Calculated properties

Within r2SCAN+rVV10, Sr2GaGeAs [No. 11] is found to have a nearest neighbours (Ga–As) of 2.37 Å, a nearest neighbours (Ga–Ge) of 2.52 Å and a nearest neighbours (Sr–As) of 2.98 Å.

Within DFT (r2SCAN), the Ca-Cu-Zn compound CaCuZn [No. 51] is found to have a nearest neighbours (Cu–Zn) of 2.45 Å and a nearest neighbours (Ca–Cu) of 3.04 Å.

hafnium cobalt boride (HfCoB3) [No. 63] was studied in DFT (r2SCAN), where its nearest neighbours (B–B) equals 1.79 Å, its nearest neighbours (Co–B) equals 1.98 Å and its nearest neighbours (Hf–B) equals 2.45 Å.

Within DFT (r2SCAN), the Y-Mg-Rh-Ga compound Y2MgRh4Ga3 [No. 115] is found to have a nearest neighbours (Rh–Ga) of 2.42 Å, a nearest neighbours (Mg–Rh) of 2.54 Å and a nearest neighbours (Y–Ga) of 3.16 Å.